Calculated properties

With WC, we obtain for the (010) surface of NbHfC2 (space group Pmmn, No. 59) (t_film = 9.1 Å) (remark: doubtful: it includes the strain energy of another functional's geometry) a surface formation energy of 1.8 J m⁻².

With PET-OMAD-S (machine-learned potential), we obtain for the (110) surface of magnesium silicide (space group Fm-3m, No. 225) (t_film = 9.0 Å) a surface formation energy of 0.9 J m⁻².

With PET-OMat-S (machine-learned potential), we obtain for the (11-20) surface of Cd2SSe (space group R-3m, No. 166) (t_film = 6.0 Å) a surface formation energy of 0.6 J m⁻².

Calculations on the (10-10) surface of NbReSi (space group P-62m) (5.9 Å film) with RPBE (remark: doubtful: it includes the strain energy of another functional's geometry) yield a surface formation energy of 2.6 J m⁻².

Calculations on the (100) surface of CaAg (space group Cmcm) (8.2 Å film) with PBE+D3(BJ) yield a surface formation energy of 0.9 J m⁻².

With r2SCAN, we obtain for the (010) surface of indium monoselenide (space group Pnnm, No. 58) (t_film = 16.6 Å) (remark: doubtful: it includes the strain energy of another functional's geometry) a surface formation energy of 0.7 J m⁻².

Calculations on the (100) surface of NbTiGe2Si2 (space group C2, No. 5) (t_film = 6.4 Å) with PBEsol yield a surface formation energy of 1.9 J m⁻².

With SevenNet-0 (machine-learned potential), we obtain for the (110) surface of L10 NiCu (space group P4/mmm) (7.1 Å film) a surface formation energy of 1.7 J m⁻².

With PET-OMAD-S (machine-learned potential), we obtain for the (100) surface of IrSbS (space group Pmn2_1, No. 31) (t_film = 9.6 Å) a surface formation energy of 1.4 J m⁻².

With revPBE, we obtain for the (100) surface of hafnium oxide (space group P4_2/nmc, No. 137) (t_film = 8.9 Å) a surface formation energy of 1.2 J m⁻².

Calculations on the (100) surface of NiRuTa4 (space group I422, No. 97) (t_film = 6.3 Å) with PBE yield a surface formation energy of 2.6 J m⁻².

Calculations on the (001) surface of HfSnSe4 (space group I41/a) (10.3 Å film) with PBEsol yield a surface formation energy of 0.5 J m⁻².

With PET-OMAD-S+D3(BJ) (machine-learned potential), we obtain for the (11-20) surface of Cd5S4Se (space group R3m) (6.2 Å film) a surface formation energy of 0.7 J m⁻².

With SevenNet-l3i5 (machine-learned potential), we obtain for the (11-20) surface of FeMgB4 (space group P6/mmm, No. 191) (t_film = 9.0 Å) a surface formation energy of 1.5 J m⁻².

Calculations on the (100) surface of PdPtTi2Si2 (space group Pmn2_1, No. 31) (t_film = 3.8 Å) with PBE yield a surface formation energy of 2.0 J m⁻².

Calculations on the (110) surface of aluminum antimonide (t_film = 11.0 Å) with LDA yield a surface formation energy of 0.7 J m⁻².

Calculations on the (001) surface of PbMg (space group Pmma, No. 51) (t_film = 5.3 Å) with MACE-MPA-0 (machine-learned potential) yield a surface formation energy of 0.4 J m⁻².

With revPBE+D3(BJ), we obtain for the (110) surface of sodium telluride (space group Fm-3m, No. 225) (t_film = 12.9 Å) (remark: doubtful: it includes the strain energy of another functional's geometry) a surface formation energy of 0.5 J m⁻².

With MACE-MPA-0 (machine-learned potential), we obtain for the (11-20) surface of ZnK4CSe (space group R3m, No. 160) (t_film = 11.1 Å) a surface formation energy of 0.2 J m⁻².

In experiments on the (001) surface of KCl (Fm-3m), the surface energy is 0.11 J/m² (single crystal, (001) face, 298 K, in air, cleavage). Calculations on the (001) surface of potassium chloride (t_film = 9.3 Å) with PBE+D3(BJ) (remark: doubtful: it includes the strain energy of another functional's geometry) yield a surface formation energy of 0.2 J m⁻².

Calculations on the (010) surface of Zn2SSe (space group Pmc2_1, No. 26) (t_film = 6.7 Å) with PBEsol yield a surface formation energy of 0.4 J m⁻².

With SevenNet-l3i5 (machine-learned potential), we obtain for the (100) surface of TiVO4 (space group Cmmm) (12.8 Å film) a surface formation energy of 0.4 J m⁻².

Calculations on the (100) surface of ramsdellite MnO2 (space group Pnma) (13.6 Å film) with LDA (remark: not the ground state) yield a surface formation energy of 1.4 J m⁻².

With r2SCAN, we obtain for the (100) surface of AuSrSi3 (space group I4mm, No. 107) (t_film = 6.6 Å) a surface formation energy of 0.8 J m⁻².

Calculations on the (100) surface of PdRuGe2 (space group P2_1, No. 4) (t_film = 9.8 Å) with PET-OMat-S (machine-learned potential) yield a surface formation energy of 0.9 J m⁻².

With PET-OMat-S (machine-learned potential), we obtain for the (010) surface of SnGeN2 (space group Ima2, No. 46) (t_film = 3.9 Å) a surface formation energy of 0.9 J m⁻².

Measurements on ZrO2 (tetragonal, P42/nmc) find a mean surface energy of 0.9 J/m² (nanostructure, surface enthalpy, nanocrystalline samples, area from XRD crystallite size, oxide melt solution calorimetry). With PBE, we obtain for the (100) surface of zirconia (space group P4_2/nmc, No. 137) (t_film = 9.0 Å) (remark: doubtful: it includes the strain energy of another functional's geometry) a surface formation energy of 1.4 J m⁻².

Calculations on the (11-20) surface of Sn2SSe (space group R-3m, No. 166) (t_film = 8.4 Å) with PET-MAD-S 1.6 (machine-learned potential) yield a surface formation energy of 0.1 J m⁻².

With LDA, we obtain for the (010) surface of Ni3In2Sb2 (space group Cm) (6.1 Å film) (remark: doubtful: it includes the strain energy of another functional's geometry) a surface formation energy of 1.3 J m⁻².

Calculations on the (010) surface of W2Si3Ge (space group Amm2, No. 38) (t_film = 4.6 Å) with PBE (remark: doubtful: it includes the strain energy of another functional's geometry) yield a surface formation energy of 2.0 J m⁻².

Calculations on the (110) surface of Fe2PtNi (space group Pmmm) (4.2 Å film) with PET-OMat-S (machine-learned potential) yield a surface formation energy of 1.8 J m⁻².

With r2SCAN, we obtain for the (11-20) surface of Mg3STe2 (space group P3m1) (6.5 Å film) (remark: doubtful: it includes the strain energy of another functional's geometry) a surface formation energy of 0.4 J m⁻².